Simulation summary

Formula & Symmetry & Theory & Result \\
\hline
PtY$_4$Se$_2$S & P2/m & r2SCAN & EFG V$_{zz}$ (S) -1.44 ×10²¹ V/m²; S quadrupolar asymmetry parameter η$_Q$ 0.75; modulus of the sulfur nuclear quadrupole coupling e²Qq/h 2.42 MHz; highest pure quadrupole resonance frequency of sulfur 1.32 MHz \\
NiV$_3$P$_4$ & Pm & r2SCAN & EFG V$_{zz}$ (Ni) -1.71 ×10²¹ V/m²; Ni quadrupolar asymmetry parameter η$_Q$ 0.74; modulus of the nickel nuclear quadrupole coupling e²Qq/h 6.69 MHz; highest pure quadrupole resonance frequency of nickel 3.64 MHz \\
IrCoCuO$_6$ & P$\bar{1}$ & r2SCAN+U & EFG V$_{zz}$ (Co) 2.08 ×10²¹ V/m²; Co quadrupolar asymmetry parameter η$_Q$ 0.55; modulus of the cobalt nuclear quadrupole coupling e²Qq/h 21.1 MHz; highest pure quadrupole resonance frequency of cobalt 4.39 MHz \\
Rh$_5$Ba$_2$Sb$_4$ & Fmmm & r2SCAN & EFG V$_{zz}$ (Ba) 8.11 ×10²¹ V/m²; Ba quadrupolar asymmetry parameter η$_Q$ 0.69; modulus of the barium nuclear quadrupole coupling e²Qq/h 46.3 MHz; highest pure quadrupole resonance frequency of barium 24.9 MHz; EFG V$_{zz}$ (Sb) -15.2 ×10²¹ V/m²; Sb quadrupolar asymmetry parameter η$_Q$ 0.47 \\
BeRbAs & C2/m & r2SCAN+rVV10 & EFG V$_{zz}$ (Rb) 2.67 ×10²¹ V/m²; Rb quadrupolar asymmetry parameter η$_Q$ 0.28; modulus of the rubidium nuclear quadrupole coupling e²Qq/h 8.60 MHz; highest pure quadrupole resonance frequency of rubidium 4.36 MHz; EFG V$_{zz}$ (Be) 0.85 ×10²¹ V/m²; Be quadrupolar asymmetry parameter η$_Q$ 0.21 \\
ScSrKBr$_6$ & P$\bar{3}$1c & r2SCAN+rVV10 & EFG V$_{zz}$ (K) 0.173 ×10²¹ V/m²; K quadrupolar asymmetry parameter η$_Q$ 0.00; modulus of the potassium nuclear quadrupole coupling e²Qq/h 0.253 MHz; highest pure quadrupole resonance frequency of potassium 0.126 MHz; EFG V$_{zz}$ (Sr) 2.42 ×10²¹ V/m²; Sr quadrupolar asymmetry parameter η$_Q$ 0.00 \\
Al$_2$AgSe$_4$ & I$\bar{4}$ & r2SCAN+rVV10 & EFG V$_{zz}$ (Ag) 0.94 ×10²¹ V/m²; Ag quadrupolar asymmetry parameter η$_Q$ 0.00; EFG V$_{zz}$ (Se) -9.46 ×10²¹ V/m²; Se quadrupolar asymmetry parameter η$_Q$ 0.27 \\
Sb$_3$TeSe$_6$ & P2$_1$/m & r2SCAN+rVV10 & EFG V$_{zz}$ (Te) -53.8 ×10²¹ V/m²; Te quadrupolar asymmetry parameter η$_Q$ 0.05 \\
Ir$_6$TaSc & P4/mmm & r2SCAN & EFG V$_{zz}$ (Sc) 0.69 ×10²¹ V/m²; Sc quadrupolar asymmetry parameter η$_Q$ 0.00; modulus of the scandium nuclear quadrupole coupling e²Qq/h 3.66 MHz; highest pure quadrupole resonance frequency of scandium 0.785 MHz; EFG V$_{zz}$ (Ta) -2.93 ×10²¹ V/m²; Ta quadrupolar asymmetry parameter η$_Q$ 0.00 \\
Li3RhF6 & R-3 & r2SCAN & EFG V$_{zz}$ (Li) 0.096 ×10²¹ V/m²; Li quadrupolar asymmetry parameter η$_Q$ 0.64; modulus of the lithium nuclear quadrupole coupling e²Qq/h 0.093 MHz; highest pure quadrupole resonance frequency of lithium 0.050 MHz \\
Sc2CrRh9 & P4/mmm & r2SCAN & EFG V$_{zz}$ (Sc) 0.12 ×10²¹ V/m²; Sc quadrupolar asymmetry parameter η$_Q$ 0.00; modulus of the scandium nuclear quadrupole coupling e²Qq/h 0.638 MHz; highest pure quadrupole resonance frequency of scandium 0.137 MHz; EFG V$_{zz}$ (Cr) -0.41 ×10²¹ V/m²; Cr quadrupolar asymmetry parameter η$_Q$ 0.00 \\
NpAcRb$_2$Se$_4$ & P2/m & r2SCAN+rVV10 & EFG V$_{zz}$ (Ac) 12.4 ×10²¹ V/m²; Ac quadrupolar asymmetry parameter η$_Q$ 0.43 \\
Tl$_{2}$BaCeF$_{8}$ & Pmmm & r2SCAN & EFG V$_{zz}$ (Ce) -12.1 ×10²¹ V/m²; Ce quadrupolar asymmetry parameter η$_Q$ 0.43 \\
UY$_2$CeO$_8$ & Pmmm & r2SCAN & EFG V$_{zz}$ (Ce) -9.53 ×10²¹ V/m²; Ce quadrupolar asymmetry parameter η$_Q$ 0.26; EFG V$_{zz}$ (Y) 2.16 ×10²¹ V/m²; Y quadrupolar asymmetry parameter η$_Q$ 0.06; EFG V$_{zz}$ (U) -9.62 ×10²¹ V/m²; U quadrupolar asymmetry parameter η$_Q$ 0.21 \\
C$_8$H$_{10}$FNO$_4$ & C2 & r2SCAN+rVV10 & EFG V$_{zz}$ (N) 2.68 ×10²¹ V/m²; N quadrupolar asymmetry parameter η$_Q$ 0.48; modulus of the nitrogen nuclear quadrupole coupling e²Qq/h 1.33 MHz; highest pure quadrupole resonance frequency of nitrogen 1.15 MHz; EFG V$_{zz}$ (F) 27.6 ×10²¹ V/m²; F quadrupolar asymmetry parameter η$_Q$ 0.01 \\
ordered Zn$_2$Ga$_{0.5}$Al$_{2.5}$ & C2/m & r2SCAN & EFG V$_{zz}$ (Ga) -1.35 ×10²¹ V/m²; Ga quadrupolar asymmetry parameter η$_Q$ 0.37; modulus of the gallium nuclear quadrupole coupling e²Qq/h 5.57 MHz; highest pure quadrupole resonance frequency of gallium 2.85 MHz \\
SnCs$_2$IBr$_5$ & I4mm & r2SCAN+rVV10 & EFG V$_{zz}$ (Cs) -0.99 ×10²¹ V/m²; Cs quadrupolar asymmetry parameter η$_Q$ 0.06; modulus of the cesium nuclear quadrupole coupling e²Qq/h 0.082 MHz; highest pure quadrupole resonance frequency of cesium 0.018 MHz; EFG V$_{zz}$ (Sn) -1.40 ×10²¹ V/m²; Sn quadrupolar asymmetry parameter η$_Q$ 0.00 \\
MoEr$_2$O$_6$ & C2/c & r2SCAN & EFG V$_{zz}$ (Mo) 9.41 ×10²¹ V/m²; Mo quadrupolar asymmetry parameter η$_Q$ 0.91; modulus of the molybdenum nuclear quadrupole coupling e²Qq/h 5.00 MHz; highest pure quadrupole resonance frequency of molybdenum 1.34 MHz \\
AlZnCa$_6$ & I4/mmm & r2SCAN & EFG V$_{zz}$ (Zn) -1.02 ×10²¹ V/m²; Zn quadrupolar asymmetry parameter η$_Q$ 0.00; modulus of the zinc nuclear quadrupole coupling e²Qq/h 3.00 MHz; highest pure quadrupole resonance frequency of zinc 0.900 MHz; EFG V$_{zz}$ (Al) 0.32 ×10²¹ V/m²; Al quadrupolar asymmetry parameter η$_Q$ 0.00 \\
C$_{10}$H$_{14}$B$_2$Cl$_4$CuN$_2$O$_4$ & P$\bar{1}$ & r2SCAN+rVV10 & EFG V$_{zz}$ (Cu) -13.1 ×10²¹ V/m²; Cu quadrupolar asymmetry parameter η$_Q$ 0.12; modulus of the copper nuclear quadrupole coupling e²Qq/h 69.9 MHz; highest pure quadrupole resonance frequency of copper 35.0 MHz \\
C$_{28}$H$_{28}$CoN$_2$O$_6$ & P$\bar{1}$ & r2SCAN+rVV10 & EFG V$_{zz}$ (N) -7.54 ×10²¹ V/m²; N quadrupolar asymmetry parameter η$_Q$ 0.10; modulus of the nitrogen nuclear quadrupole coupling e²Qq/h 3.73 MHz; highest pure quadrupole resonance frequency of nitrogen 2.89 MHz; EFG V$_{zz}$ (Co) -11.6 ×10²¹ V/m²; Co quadrupolar asymmetry parameter η$_Q$ 0.75 \\
Al$_3$Pd$_3$ZrY$_2$ & Amm2 & r2SCAN & EFG V$_{zz}$ (Y) 2.52 ×10²¹ V/m²; Y quadrupolar asymmetry parameter η$_Q$ 0.13; EFG V$_{zz}$ (Zr) -2.62 ×10²¹ V/m²; Zr quadrupolar asymmetry parameter η$_Q$ 0.73; modulus of the zirconium nuclear quadrupole coupling e²Qq/h 11.1 MHz; highest pure quadrupole resonance frequency of zirconium 3.08 MHz \\
Ga$_2$AuY & Cmcm & r2SCAN & EFG V$_{zz}$ (Y) 1.41 ×10²¹ V/m²; Y quadrupolar asymmetry parameter η$_Q$ 0.48; EFG V$_{zz}$ (Ga) 2.08 ×10²¹ V/m²; Ga quadrupolar asymmetry parameter η$_Q$ 0.20; modulus of the gallium nuclear quadrupole coupling e²Qq/h 8.59 MHz; highest pure quadrupole resonance frequency of gallium 4.32 MHz \\
CuZrSc$_2$ & P4/mmm & r2SCAN & EFG V$_{zz}$ (Sc) -0.87 ×10²¹ V/m²; Sc quadrupolar asymmetry parameter η$_Q$ 0.00; modulus of the scandium nuclear quadrupole coupling e²Qq/h 4.64 MHz; highest pure quadrupole resonance frequency of scandium 0.995 MHz; EFG V$_{zz}$ (Zr) -1.32 ×10²¹ V/m²; Zr quadrupolar asymmetry parameter η$_Q$ 0.00 \\